First-principles data

[r2SCAN+U] La2MnGaO6 [No. 14]: rms vibrational amplitude of lanthanum along a single axis at T = 0 K = 0.034 angstrom, rms vibrational amplitude of manganese along a single axis at T = 0 K = 0.036 angstrom, rms vibrational amplitude of gallium along a single axis at T = 0 K = 0.035 angstrom, rms vibrational amplitude of oxygen along a single axis at T = 0 K = 0.058 angstrom
[r2SCAN+rVV10] GaSe [No. 187]: rms vibrational amplitude of gallium along a single axis at T = 0 K = 0.045 angstrom, rms vibrational amplitude of selenium along a single axis at T = 0 K = 0.043 angstrom